{"compound": "Pb2Sn2SO3", "system": "two-dimensional structure", "method": "PET-MAD-S 1.6 (machine-learned potential)", "remark": "doubtful: the cell and its end members may not have kept one structure", "energy of mixing from PbSnO2 and PbSnS2 as such sheets [meV/atom]": 132.2}